DFT results

Within DD-r2SCAN, interstitial O in sapphire (Al2O3) (energetically preferred configuration in each charge state) (remark: not checked against measurements) is found to have a charge-state +1 relaxation volume, Fermi level pinned to the valence band edge of 9.8 Å^3 and a defect relaxation volume in charge state +1 at EF = E_CBM of 17.8 Å^3. CH3C(O)CHC(CH2)O(a) → CH3C(O)CHC(CH)O(a) + H(a) on the Si-terminated (111) face of CoSi2 was studied in RPBE//rev-vdW-DF2 (remark: not checked against measurements), where its reaction energy relative to isolated adsorbed species, without coadsorbate interactions equals 0.07 eV. Within DFT-r2SCAN, an O atom (bonded to 1 In and 2 Ga; 3.25 Å from the defect) at interstitial H (charge -1; as a hydroxyl; nearest metals In at 2.6 Å, In at 2.7 Å, Ga at 2.9 Å, Ga at 3.0 Å and Ga at 3.2 Å) in amorphous indium-gallium oxide (1:2 In:Ga) (remark: such values missed their lab check; a learned potential made the glass; metals trap two of the electrons, and in HSE06 such forms are almost never as stable as charge +1; includes a lasting rearrangement of the glass) is found to have a nuclear quadrupole coupling constant C_Q of ¹⁷O of 3.29 MHz and a quadrupolar asymmetry parameter ηQ of 0.63. Within rev-vdW-DF2//r2SCAN+rVV10, the reaction O-H* + MoCl5 → O-MoCl4* + HCl at a full inhibitor layer of benzotriazole (bound by benzotriazole + OH* → C6H4N3* + H2O; 2.1 per nm²), less one molecule per cell, on amorphous SiO2 film surface with an areal OH density of 4.1/nm² (lateral cell area: 1.45 nm²) (remark: not checked against measurements; one patch of a glass that a learned potential made; the reference layer relaxed to a lower form; the slab has a lower form) is found to have an ETS relative to the separated reactants of -0.09 eV, a surface reaction barrier starting from the adsorbed state of 0.74 eV, an inhibitor-induced shift in transition-state energy (inhibited minus uninhibited surface, each at its best site) of 0.21 eV, a reaction energy to the adsorbed products, relative to the separated reactants of -0.16 eV and a ΔE, separated reactants → separated products of 0.10 eV. An O atom (bonded to 2 In and 2 Ga; 3.04 Å from the defect) at interstitial H (charge -1; as H on metal; nearest metals Ga at 1.6 Å, Zn at 1.8 Å, Zn at 2.5 Å, Ga at 2.6 Å and Zn at 2.7 Å) in amorphous InGaZnO4 (cooled at 3 K/ps) was studied in DFT-r2SCAN (remark: such values missed their lab check; a learned potential made the glass; usually not the lowest form at this charge; the sign means little, as η is near 1), where its nuclear quadrupole coupling constant C_Q of ¹⁷O equals -4.50 MHz and its quadrupolar asymmetry parameter ηQ equals 0.94. Within transition-state theory on optB88-vdW//r2SCAN+rVV10, the reaction MoCl5 → MoCl4* + Cl* at a full inhibitor layer of butanethiol (bound by BuSH + OH* → C4H9S* + H2O; 4.1 per nm²), less one molecule per cell, on amorphous WO3 with an OH density of 4.1 nm⁻², as a model of native W oxide (1.46 nm² supercell, gas pressure 10 Pa) (remark: not checked against measurements; a product has no bond to the surface, and might desorb; from a constrained structure, not a true saddle; one patch of a glass that a learned potential made; the product can fall back, so it assumes a further step that takes 1 s; with estimated vibrations) is found to have a base-10 logarithm of the per-site net rate in s⁻¹ at 250 °C, assuming no competing reactions of -1.7, a base-10 logarithm of the per-site net rate in s⁻¹ at 400 °C, assuming no competing reactions of -3.3 and a base-10 logarithm of the per-site net rate in s⁻¹ at 550 °C, assuming no competing reactions of -5.1. a near-interface O vacancy with 2 N substituting for 2 adjacent O in model 2 of a-SiO2 on a-InGaZnO4 (within non-crystalline InGaZnO4, 3.2 Å from interface no. 1) was studied in DFT-HSE06 (remark: one site in one model; one charge is only metastable; the glass itself may hold the carrier; the defect moves or rebonds away from this site; includes a wider rearrangement of the stack; this method missed its lab check), where its (+2/+1) charge transition level above the VBM of amorphous InGaZnO4 equals 2.65 eV. SiHI(ads) → SiH(ads) + I(ads) on C54-TiSi2(131) (Si/Ti termination, a < b < c) was studied in r2SCAN+rVV10//rev-vdW-DF2 (remark: not checked against measurements), where its reaction energy relative to isolated adsorbed species, without coadsorbate interactions equals -0.42 eV. the gas-phase reaction MoF5 + NH3 → MoF4(NH2) + HF was studied in r2SCAN-D4//PBE0-D3(BJ) (remark: not checked against measurements; the reactants first form a complex; the barrier from the reactants' complex may be much higher), where its HTS − ΣH(separated reactants) at 298 K, one step equals -8.3 kJ mol⁻¹. Within DFT-r2SCAN, an Ir-on-Mo substitution in alpha-MoSi2 (remark: not checked against measurements) is found to have an algebraically smallest eigenvalue of Pij, the elastic dipole tensor (positive if the crystal expands) of -5.9 eV, an intermediate principal elastic dipole component (sign convention: positive = expansive) of 1.1 eV and a P1 (elastic dipole principal values ordered P1 ≥ P2 ≥ P3, positive for dilatation of the crystal) of 1.1 eV. gaseous SnCl3(OtBu) (name: (tert-butoxo)trichlorotin) was studied in PBE0-D3(BJ)//ωB97X-D3(BJ) (remark: not checked against measurements), where its vertical IP equals 10.12 eV, its vertical electron affinity EA_v equals 0.92 eV, its electron affinity (adiabatic) equals 2.17 eV and its first VDE of the corresponding monoanion equals 3.41 eV. the gas-phase reaction Zr(CH3O)(MeCp)2(CH3) → Zr(MeCp)2(CH3) + CH3O was studied in RPBE//PBE0-D3(BJ) (remark: not checked against measurements), where its reaction enthalpy at 298 K equals 360.2 kJ mol⁻¹. Within scalar-relativistic r2SCAN, an isolated neutral As–Se atom pair (lowest-energy electronic solution found, classical scattering integral over the repulsive part of the pair potential, energy as ECM) (remark: not checked against measurements) is found to have a σMT(E = 100 eV) of 4.06 Å², a σMT(E = 300 eV) of 2.50 Å², a σMT(E = 1000 eV) of 1.39 Å² and a σMT(E = 3000 eV) of 0.723 Å². C on O's site next to Sc on Hf's site in HfO2 in Pca21 (charge -1, at a 3-fold site of O, C1 symmetry, local vibrational mode: the only one) was studied in PBEsol at r2SCAN's lattice (remark: its lab check passed, but had no case like this; the structure may be metastable in r2SCAN; may lie within the host's longitudinal optical band), where its ν_harm equals 822 cm⁻¹. gaseous ZnClBr (name: bromochlorozinc) was studied in B2GP-PLYP-D3(BJ)//ωB97X-D3(BJ) (remark: not checked against measurements), where its IP_ad equals 10.91 eV, its vertical electron affinity EA_v equals 0.31 eV, its electron affinity (adiabatic) equals 1.14 eV and its first VDE of the corresponding monoanion equals 2.34 eV. Within transition-state theory on optB88-vdW//r2SCAN+rVV10, the reaction HfCp(NMe2)3 → C11H22HfN3* + H* (by C-H scission; HfCp(NMe2)3 = (cyclopentadienyl)tris(dimethylamido)hafnium) at a full inhibitor layer of pyrrole (bound by pyrrole → C4H4N* + ½ H2; 4.7 per nm²), less one molecule per cell, on bare W(110) slab (1.48 nm² supercell, gas pressure 10 Pa) (remark: not checked against measurements; a product has no bond to the surface, and might desorb; assumes that the H is carried off; with estimated vibrations) is found to have a base-10 logarithm of the per-site net rate in s⁻¹ at 150 °C, assuming no competing reactions of -1.9, a base-10 logarithm of the per-site net rate in s⁻¹ at 250 °C, assuming no competing reactions of -2.8 and a base-10 logarithm of the per-site net rate in s⁻¹ at 350 °C, assuming no competing reactions of -3.5. Within transition-state theory on optB88-vdW//r2SCAN+rVV10, the reaction Ru(C6H6)(chd) → C12H13Ru* + H* (by C-H scission; Ru(C6H6)(chd) = (benzene)(1,3-cyclohexadiene)ruthenium) on bare Mo(110) (1.12 nm² cell, gas at 10 Pa) (remark: r2SCAN+rVV10 missed its lab check on sticking probabilities; crowded by its periodic images; the adsorbed molecule has a nearly broken bond) is found to have an activation energy of the reaction from the adsorbed state, from the local Arrhenius slope at 250 °C of 1.48 eV and a log10 of the rate constant from the adsorbed state in s⁻¹ at 250 °C of -1.3. Cu on Zn's site next to a vacancy of Zn in wurtzite ZnO in P63mc (charge -1, spin 1, about Cs symmetry, nucleus: Zn with 4 O at 1.95 to 2.02 Å, 3.26 Å from the atom with the most spin, mean of 2 alike) was studied in r2SCAN on HSE06 geometries (remark: the isotropic part lacks core polarization), where its isotropic hyperfine coupling constant of ⁶⁷Zn equals -2.82 MHz and its Zn-67 anisotropic HFCC A_dip (A∥ = A_iso + 2A_dip) equals 0.39 MHz. NH3_ads + O_ads → NH2_ads + OH_ads over PtSi(011) with Si termination (cell axes b < a < c) was studied in harmonic transition-state theory on RPBE//rev-vdW-DF2 (remark: no saddle, as the path falls straight to the products), where its log10 of the backward rate constant in site⁻¹ s⁻¹ at 300 °C and unit coverages equals 1.4. A C atom (in C2H5O; bonded to 3 H and C) of reacted EtOH (split into C2H5O (on Al) and H (on N)) on bare AlN(10-10) (coverage 1.08 per nm²) was studied in HSE06 ΔSCF on r2SCAN+rVV10 geometries (remark: its lab check passed, but had no case like this; other products may be lower), where its C 1s XPS binding energy referred to the vacuum level of the surface before adsorption and calibrated to a single measured peak equals 289.75 eV. Within optB88-vdW//rev-vdW-DF2, CHC-covered Ru/Si-terminated RuSi(110) in the CsCl structure (simulation cell of 0.97 nm² in the surface plane) (remark: not checked against measurements; the surface itself rearranges) is found to have an E_form per adsorbate (mean, 11.3 nm⁻², reference states CH4(g), H2(g)) of 4.19 eV. an adlayer of acac on Rh(211) (1.78 nm² cell, acac: acetylacetonate) was studied in rev-vdW-DF2 (remark: a forced packing, past saturation), where its work function Φ at 4.5 nm⁻² equals 3.96 eV and its mean Bader partial charge summed over each adsorbate, at 4.5 adsorbates per square nanometer equals -0.52 e. Within r2SCAN+rVV10, As in an interstitial position in 2H-WS2 (remark: the spin is unsure; a lower state may be missing) is found to have a no. of unpaired e⁻ (charge +2) of 1, a no. of unpaired e⁻ (charge -1) of 0.0 and an As site-projected magnetic moment inside the PAW augmentation sphere, defect charge +2 of 0.29 Bohr magnetons. Manganese on a ruthenium site at an antiphase domain boundary lying on (110) in RuAl in Pm-3m, no. 221 (displacement vector 1/2[1-11], after lateral displacement from the ideal structure) was studied in DFT-r2SCAN, where its magnetic moment of the manganese atom on the lattice site closest to the fault equals 3.42 Bohr magnetons and its m_Mn away from the fault (bulk-like site) equals 3.42 Bohr magnetons.